Simulation summary

diamond cubic silicon in No. 227, Mn_i center, charge +2, spin 5/2, about Td symmetry, nucleus: Si with 4 Si at 2.35 Å, 4.82 Å from the atom with the most spin, mean of 4 alike
functional: PBEsol on HSE06 geometries
net spin on the atom (in its Voronoi cell): 0.028 electrons